Calculated properties

- SnO (space group Cmce), point defect V_O×, O-rich growth conditions: r²SCAN+rVV10 (remark: Another defect let the crystal relax to a form that is 35 meV per atom lower, so the crystal is unstable at 0 K, and these numbers are for the undistorted form) unrelaxed formation energy E_f 4.11 eV, total magnetic moment change ΔM 0.0 μB
- CsBC3ClF9 (space group P213), neutral Cs vacancy, Cs-rich: r²SCAN unrelaxed formation energy E_f 6.79 eV, total magnetic moment change ΔM 1 μB
- orthorhombic CaGe2O5, point defect V_O×, O-rich environment, lattice site 4h, frac. coords 0.16 0.07 0.5: r²SCAN unrelaxed formation energy E_f 5.15 eV, total magnetic moment change ΔM 0.0 μB
- WNiP (space group P-62m), point defect V_W×, W-rich growth conditions: r²SCAN unrelaxed formation energy E_f -0.51 eV, total magnetic moment change ΔM 0.0 μB
- Y2C3 (space group I-43d), neutral Y vacancy, Y-rich: r²SCAN unrelaxed formation energy E_f 4.27 eV
- orpiment (As2S3), point defect V_S×, lattice site 4e, (x, y, z) = (0.39, 0.62, 0.9), at the S-rich chemical potential: r²SCAN+rVV10 unrelaxed formation energy E_f 1.72 eV, total magnetic moment change ΔM 0.0 μB
- Zn4P6N12S (space group I-43m), point defect V_S×, S-rich growth conditions: r²SCAN unrelaxed formation energy E_f 5.11 eV, total magnetic moment change ΔM 0.0 μB
- Sr3MnN3 (space group P63/m), point defect V_Sr×, Sr-rich growth conditions: r²SCAN unrelaxed formation energy E_f 3.30 eV, total magnetic moment change ΔM -2 μB
- Li8TaNb7O24 (space group R3), point defect V_Li×, 9b position, fractional coordinates (0.17, 0.83, 0.33), lithium-rich conditions: r²SCAN unrelaxed formation energy E_f 5.93 eV, total magnetic moment change ΔM 1 μB
- Ca2MgPd2 (space group Immm), point defect V_Mg×, Mg-rich growth conditions: r²SCAN unrelaxed formation energy E_f 1.48 eV, total magnetic moment change ΔM 0.0 μB
- Ca2Cu2Zn15 (space group R-3m), point defect V_Zn×, Wyckoff site 18f, x = 0.29, y = 0, z = 0, Zn-rich chemical potential: r²SCAN unrelaxed formation energy E_f 0.95 eV, total magnetic moment change ΔM 0.0 μB
- MnPd2 (space group Pnma), point defect V_Mn×, Mn-rich growth conditions: r²SCAN unrelaxed formation energy E_f 2.71 eV, total magnetic moment change ΔM 4.9 μB